DFT results

OH-terminated α-cristobalite SiO2(101), 4.9 single SiOH/nm², reaction O-Zr(C5H5)(NMe2)2* + O3 → O-Zr(C5H5)(NMe2)(NMeCH2-OOOH)* (oxidant's insertion; following O-H* + ZrCp(NMe2)3 → O-Zr(C5H5)(NMe2)2* + HNMe2; the grafted Zr is bonded to one O of the surface), cell cross-section 1.63 nm² parallel to the surface by r2SCAN+rVV10 (remark: not checked against measurements; a lower path may exist; an electron probably moves on adsorption; one determinant describes ozone poorly; the surface has already gained unpaired spins) -> activation energy from the adsorbed state 0.52 eV
bare TiN(100) surface, reaction HfCp(OMe)3 → C8H13HfO3* + H* (by C-H scission, with the H going to the surface's N; HfCp(OMe)3 = (cyclopentadienyl)trimethoxohafnium), cell footprint 1.16 nm² by RPBE//r2SCAN+rVV10 (remark: r2SCAN+rVV10 missed its lab check on barriers; crowded by its periodic images) -> activation barrier from the adsorbed state 1.37 eV, apparent barrier (transition state vs. separated reactants) 1.16 eV